{"compound": "Ni₃Al", "space_group": "Pm-3m", "system": "randomly distributed Ni vacancies, 12.0 per 100 lattice sites, i.e. 16% of the Ni sublattice, ferromagnetic initialization", "method": "r2SCAN on PBEsol geometries", "remark": "any ferromagnetism of this host is weak, and may not be real; a cell changed shape, which a film might not allow; this functional tends to overestimate metals' moments", "mean size of an atom's magnetic moment [μB]": 0.17, "largest size of an atom's magnetic moment [μB]": 0.44}